DFT results

[ωB97M-V/C-PCM//B3LYP-D4] Al-Sb hydrolysis step in acidic wet etching of AlSb (modeled by the Al(OH)2(H2O)-SbH2 cluster) with aqueous H3O⁺, hydrolysis reaction, 3 additional explicit waters, etchant concentration 1 mol/L (remark: this method missed its lab check; in ωB97M-V/SMD it lies below a neighboring minimum, so is no barrier from that side; includes the metal's uptake of water; the metal may hold too few waters): Gibbs energy ΔG of transition state 2 (transfer of hydrogen) relative to the infinitely separated reactants at 25 °C = 12.2 kJ mol⁻¹
[r²SCAN-D4/SMD//B3LYP-D4] splitting of the Si–Si bond of the SiGe model cluster SiH(GeH3)2-SiH3 on reaction with the F⁻ anion under aqueous conditions, microsolvated by 3 extra waters, 1 mol/L etchant, associative route (remark: this method missed its lab check; no saddle was found, so a constrained structure stands in for it): G(TS2) − G(separated reactants) for the Si–Si bond-breaking step at 25 °C = 108.9 kJ mol⁻¹
[ωB97M-V/SMD//B3LYP-D4] aqueous cleavage of the Ge-O bond of GeH(GeH3)2-OH (a cluster model of germanium) by F⁻, microsolvated by 3 extra waters, 1 mol/L etchant, associative route (remark: this method missed its lab check; in ωB97M-V/SMD it lies below a neighboring minimum, so is no barrier from that side): Gibbs energy ΔG of transition state 2 (transfer of hydrogen) relative to the infinitely separated reactants at 25 °C = 72.4 kJ mol⁻¹
[ωB97M-V/C-PCM//B3LYP-D4] Si–C bond hydrolysis of the low-k SiCOH model cluster Si(CH3)2(OH)-CH3 in liquid water, 3 further explicit waters, in pure water, dissociative path (remark: this method missed its lab check; no saddle was found, so a constrained structure stands in for it): G_rel of TS2 (Si–O forming, 3 × H transfer, 25 °C, zero at isolated reactants) = 119.3 kJ mol⁻¹
[ωB97M-V/C-PCM//B3LYP-D4] aqueous cleavage of the Si-Si bond of Si(OSiH3)(SiH3)2-SiH3 (a cluster model of silicon under its native oxide) by F⁻, microsolvated by 3 extra waters, 1 mol/L etchant, associative route (remark: this method missed its lab check; no saddle was found, so a constrained structure stands in for it): G(TS2) − G(separated reactants) for the Si–Si bond-breaking step at 25 °C = 60.9 kJ mol⁻¹
[LC-ωPBE-D3(BJ)/SMD//B3LYP-D4] SiH(GeH3)2-SiH3/H2O etch reaction (SiGe cluster model, Si-Si bond breaking, aqueous), direct mechanism in pure water, no adduct, 3 extra explicit H2O (remark: this method missed its lab check; in ωB97M-V/SMD it lies below a neighboring minimum, so is no barrier from that side): G(TS2, 3 H transfers) − G(separated reactants) at 25 °C = 137.9 kJ mol⁻¹
[PBE0-D3(BJ)/SMD//B3LYP-D4] aqueous cleavage of the Si-Si bond of SiH-Si across the dimer of a nine-atom cage cut from Si(100) and capped with H (a cluster model of silicon) by F⁻, microsolvated by 3 extra waters, 1 mol/L etchant, associative route (remark: this method missed its lab check; no saddle was found, so a constrained structure stands in for it): G(TS2) − G(separated reactants) for the Si–Si bond-breaking step at 25 °C = 74.5 kJ mol⁻¹, ΔG(isolated reactants → TS3) at 25 °C with the Si-O bond forming in TS3 = 87.6 kJ mol⁻¹
[ωB97M-V/C-PCM//B3LYP-D4] the aqueous cleavage of the Si-Cl bond of SiH3-Cl by HF, 3 further explicit waters, etchant at 1 mol/L, associative path (remark: this method missed its lab check; no saddle was found, so a constrained structure stands in for it): ΔG‡(TS2) with respect to the separated reactants for Si–Cl bond scission at 25 °C = 32.4 kJ mol⁻¹
[r²SCAN-D4/SMD//B3LYP-D4] aqueous etch step in which H2O, aided by ethylenediamine (en), breaks the Si-O bond of the SiO2 model cluster Si(OSiH3)2(OH)-OSiH3, microsolvated by 3 extra waters, 1 mol/L etchant, associative route (remark: this method missed its lab check; in ωB97M-V/SMD it lies below a neighboring minimum, so is no barrier from that side): Gibbs energy ΔG of transition state 2 (transfer of hydrogen) relative to the infinitely separated reactants at 25 °C = 25.7 kJ mol⁻¹
[ωB97M-V/SMD//B3LYP-D4] the aqueous cleavage of the Al-O bond of Al(OH)2(H2O)-OAl(OH)2(H2O) (a cluster model of Al2O3) by oxalic acid, 3 further explicit waters, etchant at 1 mol/L, a path on which the metal first binds the new group (remark: this method missed its lab check; no saddle was found, so a constrained structure stands in for it; includes the metal's uptake of water; the metal may hold too few waters; forms with a further bridge, which can be much lower, were left out): ΔG of TS2 vs. separated reactants (Al–O formation, 25 °C) = -16.4 kJ mol⁻¹
[r²SCAN-D4/SMD//B3LYP-D4] Ge-S bond breaking by OH⁻(aq) in GeS2 modeled as a GeH2(OH)-SGeH3 cluster, microsolvated by 3 extra waters, 1 mol/L etchant, associative route (remark: this method missed its lab check; no saddle was found, so a constrained structure stands in for it): ΔG‡(TS2) with respect to the separated reactants for Ge–S bond scission at 25 °C = 43.6 kJ mol⁻¹
[LC-ωPBE-D3(BJ)/SMD//B3LYP-D4] HF2⁻-induced Si–N scission of Si(OSiH3)(NH2)2-NHSiH3 (SiON cluster model) in water, microsolvated by 3 extra waters, 1 mol/L etchant, associative route (remark: this method missed its lab check; in ωB97M-V/SMD it lies below a neighboring minimum, so is no barrier from that side): Gibbs energy ΔG of transition state 2 (transfer of hydrogen) relative to the infinitely separated reactants at 25 °C = 44.4 kJ mol⁻¹, ΔG‡ for H transfer via TS3 measured from the separated reactants at 25 °C = 46.7 kJ mol⁻¹